AM05 run on Zr2Ta3WC6 (space group P-3m1), neutral O interstitial, 36-atom cell finished: density of states within about 0.4 eV of the Fermi level = 0.310 states/eV per atom